DFT results

According to LC-ωPBE, germanium dangling bond with two Ge neighbors and one O neighbor, near the interface between Ge(001) and SiO2 (0.6 Å into the Ge from interface 1, total charge 0, reaction: Ge• + H2O → Ge-OH + H) (remark: one path at one site in one model; the bonds that change differ from those named; the released atom ends up bonded, not free; an end point may not be fully relaxed; not checked against measurements) has a reverse reaction barrier of 0.62 eV.

According to r2SCAN+rVV10, an N dangling bond (backed by three Ga) near the interface of Si3N4 on the polar faces of GaN (0.8 Å into the GaN from interface 2, the N face, (000-1), of GaN against Si3N4, total charge 0, reaction: N-H + H′2 → N-H′ + HH′) (remark: one path at one site in one model; an end point may not be fully relaxed; more than one step, with one saddle converged; not checked against measurements) has a reverse reaction barrier of 0.78 eV.

According to HISS, silicon dangling bond with two Si neighbors and one O neighbor, near the interface between Si(001) and HfO2 (0.6 Å into the Si from interface 2, the lower (001) face of Si against HfO2, total charge 0, reaction: Si-H + H′2 → Si-H′ + HH′) (remark: one path at one site in one model; the products have a lower arrangement; the same calculation in HSE06 missed its lab check) has a reverse reaction barrier of 1.59 eV.

At the RPBE//r2SCAN+rVV10 level, the etch step (*Si)2(*SiBr)SiBr + H(g) → Si-H-Si, with the radical bridging the two atoms whose bond has parted (H• breaking the Si-Si back bond) on Si(100)-(2×1):Br with one Br on each dimer atom (1.18 nm² cell) (remark: r2SCAN+rVV10 missed its lab check on barriers; semilocal DFT tends to lower or remove radicals' barriers; the saddle covers only a later part of the step; the saddle covers only part of the step) shows an activation energy of the reverse reaction of 0.32 eV.

According to HSE06-D3(BJ)//r2SCAN+rVV10, the reaction Ge2H6(g) → GeH3* + GeH3* (dissociative adsorption) at the two atoms of one dimer (bare Si and bare Si) on Si(001) 2×1 surface, H-terminated away from the reaction site, with one P atom immediately beneath the site (2.36 nm² cell) (remark: r2SCAN+rVV10 missed its lab check on barriers; a lower path may exist; its electronic state is in doubt) has an activation energy of the reverse reaction of 1.96 eV.

According to HISS, an Ga3≡N• dangling bond near the SiO2/GaN(1-100) interface (0.8 Å into the GaN from interface 1, total charge 0, reaction: N• + H2 → N-H + H) (remark: one path at one site in one model; the products have a lower arrangement; not checked against measurements) has a reverse reaction barrier of 0.65 eV and an energy difference between final and initial states, E_f − E_i of -0.48 eV.

At the RPBE level, an As dangling bond (backed by one As, one Ga and one In) near the interface of Al2O3 on As-terminated In0.5Ga0.5As(001) (1.4 Å into the In0.5Ga0.5As from interface 2, the lower As-terminated (001) face of In0.5Ga0.5As against Al2O3, total charge 0, reaction: among the atoms of As• + HF, a step that breaks As-H and forms As-H) (remark: one path at one site in one model; a more direct path may be much lower; more than one step, with one saddle converged; the products have a lower arrangement; not checked against measurements) shows a reverse reaction barrier of 1.85 eV.

At the HSE06 level, vacant N site near the junction of Si2N2O with the (001) surface of Si (1.4 Å into the amorphous Si2N2O from interface 1, total charge +2, reaction: H in the N vacancy → the vacancy + H on a nearby anion) (remark: one path at one site in one model; the products have a lower arrangement; not checked against measurements) shows a reverse reaction barrier of 0.73 eV and an energy difference between final and initial states, E_f − E_i of 0.78 eV.

According to rev-vdW-DF2//r2SCAN+rVV10, the etch step NF3(g) → F (on 1 Ti) + NF2 (on 1 Ti), where the NF2 is held only through its F, with no bond from its N to the surface (NF3 breaking its N-F bond) on bare TiO2-terminated tetragonal SrTiO3(001) (1.21 nm² cell) (remark: not checked against measurements; a far lower form of the product probably exists; its electronic state is in doubt) has an activation energy of the reverse reaction of 0.99 eV.

According to r2SCAN+rVV10, the reaction BH3(g) → BH2* + H* (dissociative adsorption) at the two atoms of one dimer (bare Ge and bare Ge) on biaxially strained (+1.5%) clean Ge(001)-(2×1) (2.64 nm² cell) (remark: this method missed its lab check on barriers; other bonds change too) has an activation energy of the reverse reaction of 0.17 eV.

At the rev-vdW-DF2//r2SCAN+rVV10 level, the reaction O-SiH2(NHtBu)* + H2O → O-SiH2(OH)* + tBuNH2 (co-reactant's ligand exchange; following O-H* + SiH2(NHtBu)2 → O-SiH2(NHtBu)* + tBuNH2; the grafted Si is bonded to one O of the surface) on amorphous SiO2 with an areal OH density of 4.1 groups/nm² (1.45 nm² cell) (remark: r2SCAN+rVV10 missed its lab check on barriers; a higher saddle may lie on the way; one patch of a glass that a learned potential made; the by-product is still bonded) shows an E_a,rev (from adsorbed products) of 0.12 eV.

According to rev-vdW-DF2//r2SCAN+rVV10, the ligand transfer O* + CCl4 → O-CCl3* + Cl*, which hands Cl to a top Al atom (originally bonded to 3 O) on pristine α-Al2O3(0001) (1.37 nm² cell) (remark: not checked against measurements; other bonds change too; the saddle may be that of another motion) has an activation energy of the reverse reaction of 2.53 eV.

According to HSE06, a Si dangling bond (backed by two C and one N) near the interface of nitrided SiO2 on 4H-SiC(11-20) (0.6 Å into the 4H-SiC from interface 1, total charge 0, reaction: Si-F + H2O → Si-OH + HF) (remark: one path at one site in one model; an end point may not be fully relaxed; more than one step, with one saddle converged; not checked against measurements) has a reverse reaction barrier of 0.40 eV.

According to HSE06, O vacancy near the amorphous SiO2/amorphous InGaZnO4 interface (model 2) (3.4 Å into the amorphous InGaZnO4 from interface 2, total charge +2, reaction: H in the O vacancy + H on a nearby anion → the vacancy + H2) (remark: one path at one site in one model; the end is hardly a minimum; more than one step, with one saddle converged; the products have a lower arrangement; not checked against measurements) has a reverse reaction barrier of 0.01 eV.

At the r2SCAN+rVV10 level, the etch step (*Si)GeCl3 → *SiCl + GeCl2(g) (GeCl2 leaving; once the site has reacted with 2 HCl) on Si0.5Ge0.5(100)-(2×1), with one Cl on each dimer atom (at the Ge that starts bonded to Cl at 2.15, Cl at 2.16, Cl at 2.16 and Si at 2.45 Å, whose 2.16 Å bond breaks, whose 2.45 Å bond breaks, 1.22 nm² cell) (remark: this method missed its lab check on barriers; includes the strain of a crowded layer; may include the relief of strain in an etched pit; one random arrangement of the alloy) shows an E_a,rev (from adsorbed products) of 0.99 eV.

At the HSE06 level, a •Si≡O_3 centre near the Si(001)/SiO2 interface (model 2) (2.6 Å into the amorphous SiO2 from interface 1, total charge 0, reaction: Si-H + H2O → Si-OH + H2) (remark: one path at one site in one model; the products have a lower arrangement; not checked against measurements) shows a reverse reaction barrier of 2.55 eV and an energy difference between final and initial states, E_f − E_i of -0.67 eV.

At the HSE06 level, a Si dangling bond (backed by two Si and one Ge, a centre of the Pb family) near the interface of SiO2/Si0.75Ge0.25(001) interface with the Si0.75Ge0.25 strained to Si (0.9 Å into the Si0.75Ge0.25 from interface 1, total charge +1, reaction: Si-H + H on an anion → bare Si + H2) (remark: one path at one site in one model; an end point may not be fully relaxed; this method missed its lab check) shows a reverse reaction barrier of 0.14 eV.

At the HSE06 level, N-vacancy defect near the interface between Al2O3 and GaN(0001) (4.1 Å into the GaN from interface 1, the Ga face, (0001), of GaN against Al2O3, total charge +2, reaction: H in the N vacancy → the vacancy + H on a nearby anion) (remark: one path at one site in one model; the products have a lower arrangement; not checked against measurements) shows a reverse reaction barrier of 1.03 eV and an energy difference between final and initial states, E_f − E_i of 1.29 eV.

According to r2SCAN+rVV10, a silicon dangling bond back-bonded to three oxygen atoms near the interface of SiO2 with Si0.5Ge0.5(001) coherently strained to Si (3.6 Å into the amorphous SiO2 from interface 2, total charge 0, reaction: Si• + H2O → Si-OH + H) (remark: one path at one site in one model; an end point may not be fully relaxed; not checked against measurements) has a reverse reaction barrier of 0.76 eV.

At the r2SCAN level, an O vacancy near the interface of amorphous Al2O3 on bixbyite In2O3(001) (0.0 Å into the amorphous Al2O3 from interface 2, total charge +1, reaction: H in the O vacancy → the vacancy + H on a nearby anion) (remark: one path at one site in one model; the products have a lower arrangement; not checked against measurements) shows a reverse reaction barrier of 0.95 eV and an energy difference between final and initial states, E_f − E_i of 0.92 eV.

At the RPBE//r2SCAN+rVV10 level, the reaction O-H* + SiH3(NiPr2) → O-SiH3* + HNiPr2 (first ligand exchange) on amorphous InGaZnO4 with an areal OH density of 6.9 groups/nm² (1.16 nm² cell) (remark: r2SCAN+rVV10 missed its lab check on barriers; a higher saddle may lie on the way; one patch of a glass that a learned potential made; the by-product is still bonded) shows an E_a,rev (from adsorbed products) of 0.56 eV.

According to r2SCAN, an O vacancy near the interface of amorphous HfO2 on amorphous In3GaZn2O8 (1.4 Å into the amorphous HfO2 from interface 2, total charge 0, reaction: the O vacancy + H2 → 2 H on its cations) (remark: one path at one site in one model; the H2 is bound to the site; not checked against measurements) has a reverse reaction barrier of 1.26 eV.

According to HISS, near-interface V_N, Si3N4 on the polar faces of Al0.25Ga0.75N (3.9 Å into the Al0.25Ga0.75N from interface 1, the metal face, (0001), of Al0.25Ga0.75N against Si3N4, total charge +2, reaction: H in the N vacancy → the vacancy + H on a nearby anion) (remark: one path at one site in one model; the products have a lower arrangement; not checked against measurements) has a reverse reaction barrier of 0.98 eV and an energy difference between final and initial states, E_f − E_i of 1.57 eV.

At the HSE06-D3(BJ)//r2SCAN+rVV10 level, the reaction CBr4(g) → CBr3* + Br* (dissociative adsorption; CBr3 goes to the As atom and Br to the Ga atom) at two bonded surface atoms (bare Ga and bare As) on clean GaAs(111)A-(2×2) surface (1.66 nm² cell) (remark: r2SCAN+rVV10 missed its lab check on barriers; its electronic state is in doubt; other bonds change too) shows an activation energy of the reverse reaction of 1.51 eV.

According to HSE06-D3(BJ)//r2SCAN+rVV10 with a ωB97M-V cluster correction, the etch step (*N)2(*NH)SiF + PF5(g) → (*N)2SiF2···*NH(PF4) (PF5 adding across the Si-N back bond (to *NH)) on (0001) surface of β-Si3N4 terminated by NH2 (6.0 nm⁻²) and NH (6.0 nm⁻²) (1.50 nm² cell) (remark: r2SCAN+rVV10 missed its lab check on barriers; a higher saddle may lie on the way; other bonds change too; the saddle covers only a later part of the step; the saddle covers only part of the step) has a reverse barrier height of 0.11 eV.

According to rev-vdW-DF2//r2SCAN+rVV10, the ligand transfer F* + AlCl(CH3)2 → Cl* + AlF(CH3)2, which hands Cl to a top In atom (originally bonded to 6 F) on InF3(01-12) facet (1.17 nm² cell) (remark: r2SCAN+rVV10 missed its lab check on barriers; a higher saddle may lie on the way; a lower path may exist; other bonds change too; the barrier may be largely the molecule's release from another site; the saddle may be that of another motion) has a reverse activation barrier relative to the adsorbed products of 1.80 eV and an overall barrier including desorption (largest rise from any state to a later one) of 2.47 eV.

At the HISS level, regular zinc-oxygen bond near the interface of amorphous HfO2 on amorphous InGa3Zn2O8 (0.3 Å into the amorphous HfO2 from interface 1, total charge 0, reaction: Zn-O + H2O → Zn-OH + H-O) (remark: one path at one site in one model; an end point may not be fully relaxed; the path dips below its end; not checked against measurements) shows a reverse reaction barrier of 0.64 eV and an energy difference between final and initial states, E_f − E_i of 0.56 eV.

According to rev-vdW-DF2//r2SCAN+rVV10, the etch step *Mg + *OH + HCl(g) → *Mg-Cl + H2O(g) (HCl turning OH into H2O) on hydroxylated MgO(111), with 13.1 bridging OH per nm² (0.91 nm² cell) (remark: not checked against measurements; a barrierless path may exist; a higher saddle may lie on the way; the saddle covers only a later part of the step; the saddle covers only part of the step; the saddle may be that of another motion) has an E_a,rev (from adsorbed products) of 0.53 eV.

At the r2SCAN level, a Si dangling orbital (•Si≡Ge2Si) in the near-interface region of HfO2/SiO2 on (001)-oriented Si0.75Ge0.25 strained to the Si lattice (0.6 Å into the Si0.75Ge0.25 from interface 4, the lower (001) face of Si0.75Ge0.25 against SiO2, total charge 0, reaction: Si• + H2 → Si-H + H) (remark: one path at one site in one model; the released atom ends up bonded, not free; an end point may not be fully relaxed; the path dips below its end; the same calculation in HSE06 missed its lab check) shows a reverse reaction barrier of 0.42 eV and an energy difference between final and initial states, E_f − E_i of 0.57 eV.

According to HSE06-D3(BJ)//r2SCAN+rVV10, the etch step *AlF + *N + HF(g) + HF(g) → *AlF-F + *N-H + HF(g) (HF splitting its H-F bond over AlF and N, with a second HF as the proton's relay) on AlN(10-10) with each surface Al terminated by one F and each surface N by one H (0.93 nm² cell) (remark: not checked against measurements; a higher saddle may lie on the way; the saddle covers only a later part of the step; the saddle covers only part of the step) has a reverse activation energy from an intermediate of 0.99 eV.

At the r2SCAN level, a Ge dangling bond with three Ge back-bonds in the near-interface region of Ge(001) covered by HfO2 (0.7 Å into the Ge from interface 2, the lower (001) face of Ge against HfO2, total charge +1, reaction: Ge-H + H on an anion → bare Ge + H2) (remark: one path at one site in one model; the end was held apart, and is no minimum; the H2 is bound to the site; a doubtful saddle; no saddle lies above both ends; not checked against measurements) shows a reverse reaction barrier of 0.00 eV.

At the HSE06 level, an O vacancy near the interface of Al2O3 on Ga-terminated GaAs(001) (0.1 Å into the amorphous Al2O3 from interface 1, the upper cation-terminated (001) face of GaAs against Al2O3, total charge +1, reaction: H in the O vacancy → the vacancy + H on a nearby anion) (remark: one path at one site in one model; the products have a lower arrangement; not checked against measurements) shows a reverse reaction barrier of 0.51 eV and an energy difference between final and initial states, E_f − E_i of 0.93 eV.